{"compound": "β-gallium sesquioxide", "system": "Ga-site Os, charge +2, spin 3/2, on the Ga site with 6 O at a mean 2.00 Å, about Cs symmetry, nucleus: Ga with 6 O at 1.90 to 2.19 Å, 3.17 Å from the atom with the most spin, mean of 2 alike", "method": "HSE06", "remark": "the isotropic part lacks core polarization", "Fermi contact term for ⁶⁹Ga [MHz]": 20.5, "⁶⁹Ga anisotropic hyperfine parameter b (A∥ = a + 2b) [MHz]": 1.27}
{"compound": "wurtzite GaN", "space_group": "P63mc", "system": "W on Ga's site, charge +1, spin 1, about C3v symmetry, nucleus: Ga with 4 N at 1.93 to 1.98 Å, 3.24 Å from the atom with the most spin, mean of 6 alike", "method": "r²SCAN on HSE06 geometries", "remark": "the isotropic part lacks core polarization; in a test radical the isotropic part was over 25% off the all-electron value", "Fermi contact term for ⁶⁹Ga [MHz]": 66.3, "⁶⁹Ga anisotropic hyperfine parameter b (A∥ = a + 2b) [MHz]": 2.79}
{"compound": "GaP (gallium monophosphide)", "system": "P-site vacancy adjacent to interstitial H, charge -1, spin 1/2, about Cs symmetry, nucleus: Ga with 1 H at 1.59 Å and 3 P at 2.35 to 2.38 Å, 3.75 Å from the atom with the most spin", "method": "PBEsol on HSE06 geometries", "remark": "the isotropic part lacks core polarization", "Fermi contact term for ⁶⁹Ga [MHz]": 272, "⁶⁹Ga anisotropic hyperfine parameter b (A∥ = a + 2b) [MHz]": 11.3}
{"compound": "sapphire (aluminum(III) oxide)", "system": "Al-site Ga adjacent to interstitial Cu, charge +2, spin 1/2, about C1 symmetry, nucleus: Ga with 6 O at 1.86 to 2.17 Å, part of the defect, 3.76 Å from the atom with the most spin", "method": "r²SCAN on HSE06 geometries", "remark": "the isotropic part lacks core polarization; in a test radical the isotropic part was over 25% off the all-electron value", "Fermi contact term for ⁶⁹Ga [MHz]": 7.05, "⁶⁹Ga anisotropic hyperfine parameter b (A∥ = a + 2b) [MHz]": 1.50}
{"compound": "InP (indium monophosphide)", "system": "P-site Ga, charge -1, spin 1/2, about C1 symmetry, nucleus: Ga with 4 In at 2.52 to 2.68 Å, part of the defect and with the most spin", "method": "DD-PBE0 on HSE06 geometries", "remark": "the isotropic part lacks core polarization", "Fermi contact term for ⁶⁹Ga [MHz]": -46.6, "⁶⁹Ga anisotropic hyperfine parameter b (A∥ = a + 2b) [MHz]": 80.0}
{"compound": "GaAs (gallium monoarsenide)", "system": "Ga-site Mn, charge 0, spin 2, about C3v symmetry, nucleus: Ga with 4 As at 2.45 to 2.46 Å, 4.0 Å from the atom with the most spin, mean of 3 alike", "method": "HSE06", "remark": "the isotropic part lacks core polarization", "Fermi contact term for ⁶⁹Ga [MHz]": 17.0, "⁶⁹Ga anisotropic hyperfine parameter b (A∥ = a + 2b) [MHz]": -0.29}
{"compound": "InGaZnO4 (indium gallium zinc oxide)", "space_group": "P2/m, monoclinic", "system": "Zn-site Li adjacent to In-site W, Ga and Zn ordered in rows, charge +1, spin 1/2, on the In site with 6 O at a mean 2.19 Å, about C1 symmetry, nucleus: Ga with 5 O at 1.84 to 2.11 Å, 3.6 Å from the atom with the most spin", "method": "PBEsol on HSE06 geometries", "remark": "sensitive to the k-mesh; the isotropic part lacks core polarization", "Fermi contact term for ⁶⁹Ga [MHz]": 23.1, "⁶⁹Ga anisotropic hyperfine parameter b (A∥ = a + 2b) [MHz]": 1.42}